Computed values

Task: estimate the DD-RSH-CAM result for an Er-on-Ga substitution in cubic ordered Ga<sub>0.25</sub>Al<sub>0.75</sub>P in P-43m (alloy with an ordered atomic arrangement).
Answer: Er–P nearest-neighbour bond length for charge 0 2.62 Å and off-center distance of the Er dopant, charge state 0 0.03 Å

Q: What does HSE06 give for an Er-on-In substitution in tetragonal ordered In<sub>0.5</sub>Al<sub>0.5</sub>P in P-4m2?
A: The Er–P nearest-neighbour bond length for charge 0 is 2.64 Å and the off-center distance of the Er dopant, charge state 0 is 0.02 Å.